DFT results

Within r2SCAN meta-GGA, an In atom (bonded to 7 O; 3.87 Å from the defect) at an O vacancy holding one H (charge -1; as H on metal; the missing O was bonded to 2 In and 1 Zn; nearest metals In at 2.0 Å, In at 2.1 Å, Zn at 2.4 Å, Ga at 2.8 Å and Ga at 2.9 Å) in InGaZnO4 with an amorphous structure (remark: not checked against measurements; a learned potential made the glass; metals trap two of the electrons, and in HSE06 such forms are almost never as stable as charge +1; without the cell's charged background, about 0.2 eV higher per unit of positive charge; with the core hole its sign may differ) is found to have an In 1s XPS binding energy shift (initial-state approximation) referenced to the mean of all In sites in the defect-free film of 0.04 eV and an initial-state contribution to the In 1s binding energy shift, referenced to the same atom with no defect present of 0.02 eV.